Computed values

Formula, Case, Method, Remark, Result
gaseous WCp(CO)2, name: dicarbonyl(cyclopentadienyl)tungsten, B2GP-PLYP-D3(BJ)//ωB97X-D3(BJ), this method's mean absolute error is over its lab check's limit; a ground state's spin is unsure, adiabatic electron affinity 1.82 eV
monoclinic hafnium oxide, "F_{O}–Zr_{Hf} center, lowest-energy configuration for each charge state", DD-r2SCAN, not checked against measurements, "lowest principal value of the elastic dipole (positive if it expands the crystal) (charge +1, Fermi level at the valence band top) -2.6 eV; middle principal value of the elastic dipole (positive if it expands the crystal) (charge +1, Fermi level at the valence band top) 1.7 eV; highest principal value of the elastic dipole (positive if it expands the crystal) (charge +1, Fermi level at the valence band top) 3.9 eV"
the reaction CH3CH2OH* → CH3CH2O* + H* on Ru(0001) precovered with 9.8 CO per nm², 1.02 nm² cell, harmonic transition-state theory on optB88-vdW//rev-vdW-DF2, "the same calculation in rev-vdW-DF2 missed its lab check on clean surfaces' barriers; the barrier may be too high, as the path starts above the reactants' lowest state; any barrier to entering the layer is left out", "log10 of the reaction probability per collision from the gas (300 °C, if the layer doesn't block it) -2.8"
CH2C(OH)CHCO* → CH2C(O)CHCO* + H* on Rh(100), -, harmonic transition-state theory on RPBE//rev-vdW-DF2, -, "log10 of the forward rate constant in s⁻¹ (200 °C) 9.0; log10 of the forward rate constant in s⁻¹ (300 °C) 9.7; log10 of the forward rate constant in s⁻¹ (400 °C) 10.2; log10 of the backward rate constant in s⁻¹ (300 °C, per site at unit coverages) 5.2; log10 of the reaction probability per collision from the gas (300 °C) 0.0"